Ni$_3$CuInBi intermetallic (P-6m2, hexagonal); HSE06; computed bandgap energy 0.00 eV
Zr3In2S6 (C2/m), -2.25% biaxial strain in the (010) plane; r2SCAN; computed bandgap energy 0.00 eV
sodium uranium selenide (NaUSe$_4$) (R-3m, rhombohedral); LDA; computed bandgap energy 0.00 eV
cobalt aluminum silicide (Co$_2$AlSi$_2$) (P-3m1, trigonal), strained +2.25% in shear between [1-100] and [11-20]; PBEsol; computed bandgap energy 0.00 eV
Pt2Se3 (R-3m); HSE06; computed bandgap energy 0.00 eV
α-WB (I41/amd), +3% uniaxial strain along [100]; r2SCAN+rVV10; computed bandgap energy 0.00 eV [experiment: unstrained WB (I41/amd): band gap 0 eV (a metal, no gap)]
C$_{15}$H$_{10}$O$_2$ (P-1, triclinic), at 4.5 gigapascals; HSE06+D3; computed bandgap energy 2.14 eV
FeNi2B (Pnma), +0.5% biaxial strain in the (001) plane; PBEsol+DMFT; computed bandgap energy 0.00 eV
Hg$_5$ZnS$_3$Se$_3$ (P3m1, trigonal); PBEsol; computed bandgap energy 0.00 eV
iron nickel antimonide (FeNi$_6$Sb) (P4/mmm, tetragonal); r2SCAN; computed bandgap energy 0.00 eV
MoCr4In (F-43m), on the lattice of MoCr4Al; HSE06; computed bandgap energy 0.00 eV
copper germanide (Cu$_2$Ge) (Pnma, orthorhombic); r2SCAN+rVV10; computed bandgap energy 0.00 eV
CdBr2, sheet, +2% uniaxial strain in its plane, at right angles to a shortest lattice vector; HSE06; computed bandgap energy 4.23 eV
NiAgCu5 (R3m), -1% biaxial strain in the (0001) plane; HSE06; computed bandgap energy 0.00 eV
WPd$_3$Cu$_2$ intermetallic (P4/mmm, tetragonal), (001) plane strained biaxially by -1%; HSE06; computed bandgap energy 0.00 eV
SrCd6ZnAg3 (Amm2), at 4 GPa; HSE06; computed bandgap energy 0.00 eV